LiLa2YTa2O8F4 in P-1
functional: r²SCAN with spin-orbit coupling, ΔSCF scaled to measurement
position of the A absorption band of Bi³⁺: 4.84 eV